Simulation summary

ZnSc2O4 spinel / diffusion Monte Carlo on cohesion (with LDA's fixed nodes, against r²SCAN) / correction by diffusion Monte Carlo to the cohesive energy -0.19 eV per atom
Li2SrSiS4 in I-42m / diffusion Monte Carlo on cohesion (with LDA's fixed nodes, against r²SCAN) / correction by diffusion Monte Carlo to the cohesive energy -0.02 eV per atom
chalcopyrite LiAlTe2 / diffusion Monte Carlo on cohesion (with LDA's fixed nodes, against r²SCAN) / correction by diffusion Monte Carlo to the cohesive energy 0.14 eV per atom
MgAl2Se2S2 in R-3m / diffusion Monte Carlo on cohesion (with LDA's fixed nodes, against r²SCAN) / correction by diffusion Monte Carlo to the cohesive energy 0.02 eV per atom
MgAl4O7 in C2/c / diffusion Monte Carlo on cohesion (with LDA's fixed nodes, against r²SCAN) / correction by diffusion Monte Carlo to the cohesive energy -0.01 eV per atom
Sb2O3 in Fd-3m / diffusion Monte Carlo on cohesion (with LDA's fixed nodes, against r²SCAN+rVV10) / correction by diffusion Monte Carlo to the cohesive energy -0.13 eV per atom
CaB2C2 in I4/mcm / diffusion Monte Carlo on cohesion (with LDA's fixed nodes, against r²SCAN+rVV10) / correction by diffusion Monte Carlo to the cohesive energy -0.25 eV per atom
SrBe3O4 in P-62c / diffusion Monte Carlo on cohesion (with LDA's fixed nodes, against r²SCAN) / correction by diffusion Monte Carlo to the cohesive energy -0.11 eV per atom
NaH5P2O6 in Cc / diffusion Monte Carlo on cohesion (with LDA's fixed nodes, against r²SCAN) / correction by diffusion Monte Carlo to the cohesive energy -0.01 eV per atom
AlTeI in Pnnm / diffusion Monte Carlo on cohesion (with LDA's fixed nodes, against r²SCAN) / correction by diffusion Monte Carlo to the cohesive energy 0.09 eV per atom
AlPS4 in P222 / diffusion Monte Carlo on cohesion (with LDA's fixed nodes, against r²SCAN+rVV10) / correction by diffusion Monte Carlo to the cohesive energy -0.14 eV per atom
SrYSi4N7 in P63mc / diffusion Monte Carlo on cohesion (with LDA's fixed nodes, against r²SCAN+rVV10) / correction by diffusion Monte Carlo to the cohesive energy -0.09 eV per atom
Ba2CaB6O12 in R-3 / diffusion Monte Carlo on cohesion (with LDA's fixed nodes, against r²SCAN) / correction by diffusion Monte Carlo to the cohesive energy -0.08 eV per atom
P4S9 in P21/c / diffusion Monte Carlo on cohesion (with LDA's fixed nodes, against r²SCAN+rVV10) / correction by diffusion Monte Carlo to the cohesive energy -0.17 eV per atom
Cs2ZrF6 in P-3m1 / diffusion Monte Carlo on cohesion (with LDA's fixed nodes, against r²SCAN) / correction by diffusion Monte Carlo to the cohesive energy 0.02 eV per atom
Li2BaTe2 in Pnma / diffusion Monte Carlo on cohesion (with LDA's fixed nodes, against r²SCAN) / correction by diffusion Monte Carlo to the cohesive energy 0.12 eV per atom
K3Na(SO4)2 in P-3m1 / diffusion Monte Carlo on cohesion (with LDA's fixed nodes, against r²SCAN) / correction by diffusion Monte Carlo to the cohesive energy -0.06 eV per atom
Si3P4 in I-42m / diffusion Monte Carlo on cohesion (with LDA's fixed nodes, against r²SCAN) / correction by diffusion Monte Carlo to the cohesive energy 0.00 eV per atom
Ba(OCN)I in Pnma / diffusion Monte Carlo on cohesion (with LDA's fixed nodes, against r²SCAN) / correction by diffusion Monte Carlo to the cohesive energy 0.02 eV per atom
orthorhombic SiS2 / diffusion Monte Carlo on cohesion (with LDA's fixed nodes, against r²SCAN+rVV10) / correction by diffusion Monte Carlo to the cohesive energy -0.08 eV per atom
Mg4TeSe2S in P-4m2 / diffusion Monte Carlo on cohesion (with LDA's fixed nodes, against r²SCAN) / correction by diffusion Monte Carlo to the cohesive energy 0.00 eV per atom
NaBaPS4 in P21/m / diffusion Monte Carlo on cohesion (with LDA's fixed nodes, against r²SCAN+rVV10) / correction by diffusion Monte Carlo to the cohesive energy -0.19 eV per atom
α-quartz-type BeF2 / diffusion Monte Carlo on cohesion (with LDA's fixed nodes, against r²SCAN) / correction by diffusion Monte Carlo to the cohesive energy -0.08 eV per atom
double perovskite Ba2MgTeO6 / diffusion Monte Carlo on cohesion (with LDA's fixed nodes, against r²SCAN) / correction by diffusion Monte Carlo to the cohesive energy -0.25 eV per atom
ordered MgSe0.5S0.5 in R-3m / diffusion Monte Carlo on cohesion (with LDA's fixed nodes, against r²SCAN+rVV10) / correction by diffusion Monte Carlo to the cohesive energy -0.22 eV per atom
CsCO2F in P21/m / diffusion Monte Carlo on cohesion (with LDA's fixed nodes, against r²SCAN) / correction by diffusion Monte Carlo to the cohesive energy -0.05 eV per atom
Li6MgI8 in Fm-3m / diffusion Monte Carlo on cohesion (with LDA's fixed nodes, against r²SCAN) / correction by diffusion Monte Carlo to the cohesive energy 0.09 eV per atom
Ca(SCN)2 in C2/c / diffusion Monte Carlo on cohesion (with LDA's fixed nodes, against r²SCAN) / correction by diffusion Monte Carlo to the cohesive energy -0.04 eV per atom
Sr2BeN2 in C2/m / diffusion Monte Carlo on cohesion (with LDA's fixed nodes, against r²SCAN) / correction by diffusion Monte Carlo to the cohesive energy -0.18 eV per atom
Mg3P2 in P-3m1 / diffusion Monte Carlo on cohesion (with LDA's fixed nodes, against r²SCAN) / correction by diffusion Monte Carlo to the cohesive energy -0.11 eV per atom
CaTeO4 in Pbcn / diffusion Monte Carlo on cohesion (with LDA's fixed nodes, against r²SCAN) / correction by diffusion Monte Carlo to the cohesive energy -0.25 eV per atom
beta-K2SO4-type Cs2SeO4 in Pnma / diffusion Monte Carlo on cohesion (with LDA's fixed nodes, against r²SCAN) / correction by diffusion Monte Carlo to the cohesive energy 0.03 eV per atom